[r2SCAN+rVV10] rhombohedral magnesium zirconium selenide MgZrSe₃ (R-3): cell volume per atom = 24 Å³ per atom